{"formula": "amorphous In-Zn oxide (In:Zn = 5:1)", "case": "In atom (neighbours O at 2.14, 2.19, 2.19, 2.19, 2.25 and 2.27 Å; nearest metal In at 3.21 Å; 4.84 Å from the defect) at an O vacancy (charge +1; the missing O was bonded to 4 In; nearest metals In at 1.9 Å, In at 2.1 Å, In at 2.4 Å, In at 2.9 Å and In at 3.7 Å)", "xc": "DFT (r2SCAN)", "remark": "not checked against measurements; a learned potential made the glass; it may ionize in a larger cell; this method's Ga and In couplings were 30 to 70% too small in two measured radicals; the isotropic part lacks core polarization; this form is never the stable one in HSE06", "isotropic ¹¹⁵In hyperfine coupling [MHz]": 101, "principal ¹¹⁵In hyperfine value (smallest in size) [MHz]": 99.0, "principal ¹¹⁵In hyperfine value (middle in size) [MHz]": 99.0, "principal ¹¹⁵In hyperfine value (largest in size) [MHz]": 104}